compound, space group, case, theory, remark, magnetic moment per atom [μB/atom]
Hf2CrN3, Immm, "(001) surface, 9.2 Å film", PBEsol, -, 0.5
Mn3C2, R-3c, "(0001) surface, 6.6 Å film", PBEsol, -, 1.2
CoCr4Fe3Mn3Si5, R3m, -, PBEsol, doubtful, 0.1
Te8TiVZr2, C2/m, -, rev-vdW-DF2, -, 0.1
FeGeOSe, Pca2_1, -, r2SCAN, not the ground state, 1.0
ErPtSb, F-43m, -, PBEsol+U, -, 1.0
Co2Ni4Zr, -, "(101)-oriented film, thickness ≈ 11 Å, indices referred to the ordered cell, Au substituted for the outermost Ni", PBEsol, -, 0.5
Fe7Si(100) surface, I4/mmm, 7.9 Å slab, PBEsol, -, 1.9
Mn2Al3Ga3, C222, -, LDA, -, 0.5
Mn2Co4Ga2C, I4/mmm, "(101) surface, 8.4 Å film", PBEsol, -, 0.9
NiPt2(001) surface, I4/mmm, 16.5 Å slab, HSE06, -, 0.6
FePdSi2Y(100) surface, I-4m2, 9.9 Å slab, HSE06, -, 0.5